DFT results

When InCdCsSb₂ (space group #156) is calculated with r2SCAN+rVV10, the modulus of rigidity is 14.1 GPa and the elastic modulus (E) is 36.4 GPa. We ran r2SCAN meta-GGA on LuCl3 (space group R-3c) and found that its electron effective mass for density of states calculations is 1.98 m_0, its DOS effective mass md* for holes is 2.55 m_0, its minimum CB to CB+1 separation ΔE_min around the CBM is 0.09 eV, its m*e along the lightest axis is 0.87 m_0, its m*e along the heaviest axis is 1.05 m_0 and its absolute CBM offset between spin channels is 0.00 eV. We ran r2SCAN with the gap of HSE06, with independent particles on SrCa6Pd3O12 (space group P1) and found that its extinction coefficient k of the film at 193 nm is 1.15 and its index of refraction of the film at 193 nm is 2.28. When Sn₂Co₃V₂ (space group #115) is calculated with r2SCAN meta-GGA, the volume per atom is 15 Å³/atom. When copper aluminum ditelluride (CuAlTe₂) (space group #26) is calculated with DD-r2SCANH with spin-orbit coupling, the calculated VBM–CBM gap is 1.8 eV. Experimentally, CuAlTe2 (chalcopyrite, I-42d) has a band gap of 2.06 eV (300 K). We ran r2SCAN meta-GGA on MgEuSr₂Si₂O₈ (space group #2) and found that its volume per atom is 13 Å³/atom. When Al₂SiO₅ (space group #59) is calculated with r2SCAN meta-GGA, the E_f is -3.2 eV/atom. When Al2SiO5 (sillimanite, Pnma) is measured, the formation enthalpy is -2587.8 kJ/mol (298 K). When Ba3SiO (space group I4/mcm) is calculated with r2SCAN meta-GGA, the volume per atom is 31 Å³/atom. We ran r2SCAN meta-GGA on SnMgO₂F₂ (space group #51) and found that its E_f is -2.8 eV/atom. We ran DFT (PBEsol) on AlZnBO₄ (space group #62) and found that its E_f is -2.4 eV/atom. When Cs3CoO4 (space group P213) is calculated with r2SCAN+U, the density is 4.80 g/cm³ and the energy relative to the most stable decomposition products is 58 meV per atom. When Lu₂Pb₄O₇ (space group #79) (non-spin-polarized) is calculated with r2SCAN meta-GGA, the calculated direct band gap is 2.63 eV. We ran HSEsol on MgHgS2 (space group R-3m) (remark: without LO-TO splitting) and found that its highest optical phonon frequency at Γ is 403 1/cm. When LiAl3SnSb2 (space group Imm2) is calculated with HSEsol, the volume per atom is 26 Å³/atom. We ran r2SCAN meta-GGA on Dy2Pt2Pb (space group P4/mbm) and found that its energy relative to the most stable decomposition products is -23 meV per atom and its Fermi-level density of states is 0.43 per eV per atom. We ran r2SCAN+U, with HSE06's ε∞ on sodium iron phosphate (NaFePO₄) (space group #33) and found that its highest zone-centre phonon wavenumber with the longitudinal-optical (LO) correction is 1152 1/cm and its 1/ε∞ − 1/ε_0 is 0.254. When GaCuCl₄ (space group #112) is calculated with the Bethe-Salpeter equation (on r2SCAN's bands), the Bethe-Salpeter binding energy Eb of the first singlet exciton is 0.755 eV, the energy offset ΔE of the lowest optically bright exciton from the lowest singlet state is 0.000 meV, the energy of the first non-dark singlet exciton relative to the lowest singlet is 0.000 meV, the total oscillator strength of the lowest bright exciton is 0.31 per nm³, the lowest bright exciton oscillator strength for optimally polarised light is 0.9 per nm³ and the exciton singlet–triplet splitting is 101.4 meV. When Be3H2F4 (space group C2) is calculated with HSE06 hybrid DFT (remark: or more), the HSE06-calculated hole mass mh along the highest-mass direction is 50 m_0. When PaTlO₃ (space group #221) is calculated with HSE06 hybrid DFT, the calculated direct band gap is 4.19 eV, the calculated fundamental gap including spin–orbit effects is 3.88 eV, the density is 9.65 g/cm³ and the energy relative to the most stable decomposition products is -34 meV per atom. When WTa₄Si₃ (space group #140) is calculated with r2SCAN meta-GGA, the pressure derivative of the highest zone-centre vibrational frequency is 3.11 cm⁻¹ per GPa, the mode Grüneisen parameter of the highest-frequency zone-center phonon is 1.54, the pressure-induced shift rate of the highest-frequency Raman peak is 3.11 cm⁻¹ per GPa, the min. mode Gruneisen parameter at Γ (wavenumbers over 50 cm⁻¹) is 1.41, the B (hydrostatic compression) is 241 GPa and the maximum phonon frequency ω_max at the Gamma point (no NAC) is 487 1/cm. We ran vdW-DF-cx on Sb₄AsTe₄ (space group #164) and found that its calculated VBM–CBM gap is 0.0 eV. We ran r2SCAN meta-GGA on In6Ga (space group P21/c) and found that its average interband ε2 from 800 to 2500 nm is 101.5, its volume-normalized absorption cross-section of a small spherical particle in water, averaged over λ = 700–1350 nm is 1.3 μm² per μm³ and its volume-normalized absorption cross-section of a small spherical particle in water, averaged over λ = 400–700 nm is 5.1 μm² per μm³. When Zn₂Sc₇B₁₀ (space group #65) (spin-orbit: if heavy) is calculated with r2SCAN meta-GGA, the r2SCAN resistivity of a square wire of width 8 nm at 300 K, including any spin-orbit correction is 23.9 uOhm cm. We ran r2SCAN meta-GGA on Ga₂ZnLi₄ (space group #160) and found that its total magnetic moment per atom is 0.0 μB per atom. When Al₂Ge₂O₇ (space group #2) is calculated with DD-r2SCANH with spin-orbit coupling, the calculated VBM–CBM gap is 6.9 eV. We ran strained cells' stresses (r2SCAN+rVV10) on Li5SrMgBi3 (space group R3m) (temperature: 600, bands: hse06, carriers: electrons, doping: 19) and found that its AMSET input longitudinal modulus is 62 GPa. We ran r2SCAN meta-GGA on Al₄CuTaTiMg (space group #25) and found that its bulk modulus B is 117 GPa. When SnCu₂BaTe₂Se₂ (space group #152) (temperature: 600, bands: hse06, carriers: electrons, doping: 19) is calculated with r2SCAN's bands fitted to HSE06's (with spin-orbit coupling), the HSE06+SOC band gap of the bands used is 1.04 eV. When AlZr₂ (space group #65) is calculated with r2SCAN meta-GGA (remark: the magnetic order is undecided), the site magnetic moment (max.) is 0.18 μ_B, the net magnetization is 0.00 T, the magnitude of the spin polarisation P at the Fermi energy is 0.00 % and the FM stabilisation energy against the most favourable competing order is -3 meV per magnetic atom. We ran r2SCAN's bands fitted to HSE06's (with spin-orbit coupling) on Sn₂Ca₆NF (space group #225) and found that its HSE06+SOC band gap of the bands used is 0.51 eV. We ran r2SCAN+rVV10 on Zn₅Pd₅Sb (space group #156) and found that its volume per atom is 15 Å³/atom. When SnZn₂SiAs₄ (space group #82) is calculated with Boltzmann equation in r2SCAN, the fraction of the phonon thermal conductivity carried by interband tunneling at 300 K (r2SCAN BTE) is 0.60 %, the ratio of maximum to minimum directional lattice thermal conductivity at 300 K from the Boltzmann transport equation with the r2SCAN functional is 1.03, the lattice thermal conductivity along the least conductive direction at 300 K (BTE, r2SCAN) is 14.60 W/mK, the mode-averaged phonon linewidth normalized by frequency at 300 K with the r2SCAN meta-GGA is 0.6 % and the average κL at 300 K (BTE, r2SCAN) is 14.94 W/mK.